DFT results

Q: What does harmonic transition-state theory on optB88-vdW//rev-vdW-DF2 give for the reaction TaCp(CO)4* → TaCp(CO)3* + CO* on Al-terminated Al3Ta(110) (remark: the same calculation in rev-vdW-DF2 missed its lab check on barriers)?
A: The log10(kf/s⁻¹) at 200 °C is 9.4, the log10(kf/s⁻¹) at 300 °C is 9.8, the log10(kf/s⁻¹) at 400 °C is 10.0, the log10(k_rev/s⁻¹) at 300 °C, per site at unit coverages is 0.7 and the base-10 logarithm of the reactive sticking coefficient at 300 °C is -1.2.

Task: estimate the harmonic transition-state theory on RPBE//rev-vdW-DF2 result for the reaction Ti(N(CH3)2)3(Cp)* → Ti(N(CH3)2)3* + (Cp)* on Al-terminated Al3Ti(110) (remark: the barrier may be too low, as DFT didn't follow the whole path; DFT didn't follow the whole path; the reactant is unbound in this method, so this means little).
Answer: log10(kf/s⁻¹) at 200 °C 0.9, log10(kf/s⁻¹) at 300 °C 3.1 and log10(kf/s⁻¹) at 400 °C 4.6

Q: What does harmonic transition-state theory on optB88-vdW//rev-vdW-DF2 give for the reaction CH3NC* → CH2NC* + H* on Mo(111) (remark: the same calculation in rev-vdW-DF2 missed its lab check on barriers)?
A: The log10(kf/s⁻¹) at 200 °C is 5.5, the log10(kf/s⁻¹) at 300 °C is 6.7, the log10(kf/s⁻¹) at 400 °C is 7.6 and the log10(k_rev/s⁻¹) at 300 °C, per site at unit coverages is 5.6.

Task: estimate the harmonic transition-state theory on r2SCAN+rVV10//rev-vdW-DF2 result for the reaction Rh(Me-amd)* → Rh(CH3NC(CH2)NCH3)* + H* on Si-terminated MnP-type RhSi(011) (axes b < a < c) (Me-amd: N,N'-dimethylacetamidinate) (remark: the same calculation in rev-vdW-DF2 missed its lab check on barriers).
Answer: log10(kf/s⁻¹) at 200 °C -1.8, log10(kf/s⁻¹) at 300 °C 0.5, log10(kf/s⁻¹) at 400 °C 2.2 and log10(k_rev/s⁻¹) at 300 °C, per site at unit coverages 1.9